First-principles data

Q: What does EAM (force field) give for tetragonal Fe-Ni compound Fe₇Ni₉ (I4/mmm) (remark: not the ground state; doubtful: it relaxed to a cell whose proportions differ from the given one's by over 8%; without LO-TO splitting)?
A: The ω_max(Γ) is 305 cm-1.

Q: What does GGA-PBEsol give for tetragonal Ta-Mn-Al compound TaMn₄Al₃ (P4/mmm) (remark: without LO-TO splitting)?
A: The ω_max(Γ) is 337 cm-1.